Compound, System, Functional, Remark, Result
CoCl adsorbed on Si-terminated CoSi2(111) precovered with 5.4 Co per nm², 1.12 nm² cell, r2SCAN+rVV10//rev-vdW-DF2, the same calculation in rev-vdW-DF2 missed its lab check on clean surfaces, "ΔE_f (vs. Co(s), HCl(g), H2(g)) -1.30 eV; adsorption energy difference from the bare surface (positive if weaker) -0.24 eV"
dimerized Ge(100)-(2×1) with one terminal Ge-F bond per dimer atom, "etch step (*Ge)2(*GeF)GeF + NH3(g) → (*Ge)2(*GeF)Ge(NH2) + HF(g) (NH3 replacing F), in-plane cell area of 1.28 nm²", HSE06-D3(BJ)//r2SCAN+rVV10 with a ωB97M-V cluster correction, r2SCAN+rVV10 missed its lab check on barriers; a lower path may exist, "activation barrier relative to the adsorbed reactants 0.38 eV; TS energy relative to isolated reactants -0.36 eV; reverse activation energy from an intermediate 0.15 eV; max(E_later − E_earlier) over all pairs of states on the reaction pathway, desorption included 0.96 eV"